First-principles data

the reactant complex of the gas-phase protolysis Sc(N(CH3)2)3 + HI → Sc(N(CH3)2)2I + HN(CH3)2 (spin multiplicity 1) was studied in ωB97X-D3(BJ), where its r(H–N) for the bond made in the reaction equals 4.59 Å and its Mayer bond order for the hydrogen–nitrogen bond established in the course of the reaction equals 0.02.

Within ωB97X-D3(BJ), the reactant complex of the gas-phase reaction Mo(cyclo[CH2CHCHCHCHCHCH])(CO)2 + Si(NH2)(OSiH3)3 → MoH(NHSi(OSiH3)3)(cyclo[CH2CHCHCHCHCHCH])(CO)2 (singlet; second reactant: a molecular model of an amino group on oxide; surface modeled: silicon oxynitride) is found to have a H–N distance (bond broken in the reaction) of 1.02 Å, a MBO of the H–N bond that breaks in the reaction of 0.90, a r(Mo–H) for the bond made in the reaction of 2.76 Å, a Mayer bond order for the molybdenum–hydrogen bond established in the course of the reaction of 0.03, a r(Mo–N) for the bond made in the reaction of 2.30 Å and a Mayer bond order for the molybdenum–nitrogen bond established in the course of the reaction of 0.36.